Relaxed structures from a DFT study of a single Co adatom on one layer of pseudomorphic Cu on Pt(111)

They can include metastable forms and reference structures, such as a clean host or a free molecule. Learned potentials proposed many of the starting structures, and made any amorphous part.

A clean slab (Cu16Pt48), relaxed in r2SCAN+rVV10 with the first 32 atoms held:
64
Lattice="11.1036 0 0 5.5518 9.616 0 0 0 22.3" pbc="T T F"
Pt 1.388 0.801 2
Pt 4.164 0.801 2
Pt 6.94 0.801 2
Pt 9.716 0.801 2
Pt 2.776 3.205 2
Pt 5.552 3.205 2
Pt 8.328 3.205 2
Pt 11.104 3.205 2
Pt 4.164 5.609 2
Pt 6.94 5.609 2
Pt 9.716 5.609 2
Pt 12.492 5.609 2
Pt 5.552 8.013 2
Pt 8.328 8.013 2
Pt 11.104 8.013 2
Pt 13.879 8.013 2
Pt 2.776 1.603 4.266
Pt 5.552 1.603 4.266
Pt 8.328 1.603 4.266
Pt 11.104 1.603 4.266
Pt 4.164 4.007 4.266
Pt 6.94 4.007 4.266
Pt 9.716 4.007 4.266
Pt 12.492 4.007 4.266
Pt 5.552 6.411 4.266
Pt 8.328 6.411 4.266
Pt 11.104 6.411 4.266
Pt 13.879 6.411 4.266
Pt 6.94 8.815 4.266
Pt 9.716 8.815 4.266
Pt 12.492 8.815 4.266
Pt 15.267 8.815 4.266
Pt 0 0 6.569
Pt 2.776 0 6.569
Pt 5.552 0 6.569
Pt 8.328 0 6.569
Pt 1.388 2.404 6.569
Pt 4.164 2.404 6.569
Pt 6.94 2.404 6.569
Pt 9.716 2.404 6.569
Pt 2.776 4.808 6.569
Pt 5.552 4.808 6.569
Pt 8.328 4.808 6.569
Pt 11.104 4.808 6.569
Pt 4.164 7.212 6.569
Pt 6.94 7.212 6.569
Pt 9.716 7.212 6.569
Pt 12.492 7.212 6.569
Cu 1.388 0.801 8.593
Cu 4.164 0.801 8.593
Cu 6.94 0.801 8.593
Cu 9.716 0.801 8.593
Cu 2.776 3.205 8.593
Cu 5.552 3.205 8.593
Cu 8.328 3.205 8.593
Cu 11.104 3.205 8.593
Cu 4.164 5.609 8.593
Cu 6.94 5.609 8.593
Cu 9.716 5.609 8.593
Cu 12.492 5.609 8.593
Cu 5.552 8.013 8.593
Cu 8.328 8.013 8.593
Cu 11.104 8.013 8.593
Cu 13.879 8.013 8.593

A clean slab (Cu16Pt48), relaxed in PBEsol with the first 32 atoms held:
64
Lattice="11.0829 0 0 5.5415 9.5981 0 0 0 22.2585" pbc="T T F"
Pt 1.385 0.8 1.996
Pt 4.156 0.8 1.996
Pt 6.927 0.8 1.996
Pt 9.697 0.8 1.996
Pt 2.771 3.199 1.996
Pt 5.541 3.199 1.996
Pt 8.312 3.199 1.996
Pt 11.083 3.199 1.996
Pt 4.156 5.599 1.996
Pt 6.927 5.599 1.996
Pt 9.697 5.599 1.996
Pt 12.468 5.599 1.996
Pt 5.541 7.998 1.996
Pt 8.312 7.998 1.996
Pt 11.083 7.998 1.996
Pt 13.854 7.998 1.996
Pt 2.771 1.6 4.259
Pt 5.542 1.6 4.259
Pt 8.312 1.6 4.259
Pt 11.083 1.6 4.259
Pt 4.156 3.999 4.259
Pt 6.927 3.999 4.259
Pt 9.697 3.999 4.259
Pt 12.468 3.999 4.259
Pt 5.541 6.399 4.259
Pt 8.312 6.399 4.259
Pt 11.083 6.399 4.259
Pt 13.854 6.399 4.259
Pt 6.927 8.798 4.259
Pt 9.698 8.798 4.259
Pt 12.468 8.798 4.259
Pt 15.239 8.798 4.259
Pt 0 0 6.548
Pt 2.771 0 6.548
Pt 5.542 0 6.548
Pt 8.312 0 6.548
Pt 1.385 2.4 6.548
Pt 4.156 2.4 6.548
Pt 6.927 2.4 6.548
Pt 9.697 2.4 6.548
Pt 2.771 4.799 6.548
Pt 5.541 4.799 6.548
Pt 8.312 4.799 6.548
Pt 11.083 4.799 6.548
Pt 4.156 7.199 6.548
Pt 6.927 7.199 6.548
Pt 9.697 7.199 6.548
Pt 12.468 7.199 6.548
Cu 1.385 0.8 8.572
Cu 4.156 0.8 8.572
Cu 6.927 0.8 8.572
Cu 9.697 0.8 8.572
Cu 2.771 3.199 8.572
Cu 5.541 3.199 8.572
Cu 8.312 3.199 8.572
Cu 11.083 3.199 8.572
Cu 4.156 5.599 8.572
Cu 6.927 5.599 8.572
Cu 9.697 5.599 8.572
Cu 12.468 5.599 8.572
Cu 5.541 7.998 8.572
Cu 8.312 7.998 8.572
Cu 11.083 7.998 8.572
Cu 13.854 7.998 8.572

A clean slab (Cu16Pt48), relaxed in RPBE with the first 32 atoms held:
64
Lattice="11.2939 0 0 5.6469 9.7808 0 0 0 22.6822" pbc="T T F"
Pt 1.412 0.815 2.034
Pt 4.235 0.815 2.034
Pt 7.059 0.815 2.034
Pt 9.882 0.815 2.034
Pt 2.824 3.26 2.034
Pt 5.647 3.26 2.034
Pt 8.47 3.26 2.034
Pt 11.294 3.26 2.034
Pt 4.235 5.705 2.034
Pt 7.059 5.705 2.034
Pt 9.882 5.705 2.034
Pt 12.706 5.705 2.034
Pt 5.647 8.151 2.034
Pt 8.47 8.151 2.034
Pt 11.294 8.151 2.034
Pt 14.117 8.151 2.034
Pt 2.824 1.63 4.34
Pt 5.647 1.63 4.34
Pt 8.47 1.63 4.34
Pt 11.294 1.63 4.34
Pt 4.235 4.075 4.34
Pt 7.059 4.075 4.34
Pt 9.882 4.075 4.34
Pt 12.706 4.075 4.34
Pt 5.647 6.521 4.34
Pt 8.47 6.521 4.34
Pt 11.294 6.521 4.34
Pt 14.117 6.521 4.34
Pt 7.059 8.966 4.34
Pt 9.882 8.966 4.34
Pt 12.706 8.966 4.34
Pt 15.529 8.966 4.34
Pt 0 0 6.678
Pt 2.824 0 6.678
Pt 5.647 0 6.678
Pt 8.47 0 6.678
Pt 1.412 2.445 6.678
Pt 4.235 2.445 6.678
Pt 7.059 2.445 6.678
Pt 9.882 2.445 6.678
Pt 2.824 4.89 6.678
Pt 5.647 4.89 6.678
Pt 8.47 4.89 6.678
Pt 11.294 4.89 6.678
Pt 4.235 7.336 6.678
Pt 7.059 7.336 6.678
Pt 9.882 7.336 6.678
Pt 12.706 7.336 6.678
Cu 1.412 0.815 8.759
Cu 4.235 0.815 8.759
Cu 7.059 0.815 8.759
Cu 9.882 0.815 8.759
Cu 2.824 3.26 8.759
Cu 5.647 3.26 8.759
Cu 8.47 3.26 8.759
Cu 11.294 3.26 8.759
Cu 4.235 5.705 8.759
Cu 7.059 5.705 8.759
Cu 9.882 5.705 8.759
Cu 12.706 5.705 8.759
Cu 5.647 8.151 8.759
Cu 8.47 8.151 8.759
Cu 11.294 8.151 8.759
Cu 14.117 8.151 8.759
